First-principles data

Q: What does PET-OMAD-S (machine-learned potential) give for ordered YSc₀.₅In₁.₅Al₀.₅Ga₀.₅N₄ (Cm) (remark: doubtful: the cell and its end members may not have kept one structure)?
A: The mixing energy relative to Y₃In₃AlGaN₈ and Sc₃In₃AlGaN₈ in the Cm structure is 20.55 meV per atom.